Simulation summary

r2SCAN run on As₄Mo₅ (No. 87), (1 1 0) facet finished: E_surf = 1.05 J/m²
r2SCAN run on B₂CU (No. 166) finished: largest site-resolved magnetic moment = 1.78 μ_B, saturation magnetization = 0.00 T, magnitude of the spin polarisation P at the Fermi energy = 0.00 %, magnetic energy difference ΔE = E_other − E_FM (lowest-energy other order) = -26 meV per magnetic atom
r2SCAN run on Ta2Si3As (Pmma) finished: heat of formation = 0.16 eV/atom
r2SCAN run on InNi₂O₆Rh (No. 146) finished: B_0 = 195 GPa
HSE06 run on BaPdS2 (Cmcm) finished: calculated minimum direct energy gap = 1.32 eV
RPBE run on GaGeIrMgRh₂ (No. 62), (0 0 1) facet finished: H adsorption energy (RPBE) = -0.63 eV, DFT-RPBE OH adsorption energy = 0.00 eV, difference in adsorption energy (H minus OH) calculated with the RPBE functional = -0.63 eV
r2SCAN run on Cu₂NaO₄V (No. 15) finished: crystal density = 4.23 g/cm³, energy above the convex hull of competing phases = 68 meV/atom, cohesive energy E_c = 4.80 eV/atom
r2SCAN run on Ge₉Li₂Mg₁₅Sc (No. 22), (3 3 1) facet (remark: on the ScMg8 side of (331), N next to Sc, H to Ge and Mg) finished: dissociative chemisorption energy of NH₃ with fragments on neighbouring sites at the r²SCAN level = -0.84 eV
r2SCAN run on MgOsWZn (No. 216) finished: crystal density = 13.10 g/cm³, energy above the convex hull of competing phases = 186 meV/atom, cohesive energy E_c = 4.74 eV/atom
r2SCAN run on Ti2P3 (R-3m), (0001) surface finished: E_surf = 1.13 J/m²
LDA run on PdPt₂Y (No. 123), (1 0 1) facet finished: E_vac − E_F = 4.54 eV
r2SCAN run on CaNi₇Pt₄₈SnZn₇ (No. 216) finished: heat of formation = -0.25 eV/atom
r2SCAN run on Ba₄HO₁₃Ti₆ (No. 139) finished: cell volume per atom = 12.7 Å³ per atom
r2SCAN run on AcAsS (No. 62) finished: heat of formation = -1.88 eV/atom
r2SCAN run on Mg₆O₈Ti (No. 63), (1 2 0) facet finished: E_surf = 1.06 J/m²
r2SCAN+rVV10 run on CdHgTe₂ (No. 121) finished: shear modulus μ = 8 GPa, Young's modulus = 20 GPa
HSE06 run on BeMgTe₂ (No. 122) finished: calculated E_g = 2.85 eV
r2SCAN run on La2Pd6Cu (Fm-3m) finished: total magnetic moment per atom = 0.00 μB/atom
r2SCAN run on Hf₄OV₂ (No. 227) finished: shear modulus μ = 69 GPa, Young's modulus = 174 GPa
r2SCAN+rVV10 run on AuCs₂H₂ (No. 64), (5 1 0) facet finished: E_vac − E_F = 1.96 eV
r2SCAN run on H₈K₂Zn₃ (No. 7) finished: cell volume per atom = 14.6 Å³ per atom
r2SCAN run on CeZr3C2N2 (P63mc) finished: B_0 = 208 GPa
r2SCAN run on C₈CuGe₄Se₈Ta₁₆ (No. 160) finished: crystal density = 11.17 g/cm³, energy above the convex hull of competing phases = 20 meV/atom, cohesive energy E_c = 6.86 eV/atom, density of states at the Fermi level = 0.26 per eV per atom
r2SCAN+rVV10 run on GeRa₄Te₂ (No. 122) finished: heat of formation = -1.33 eV/atom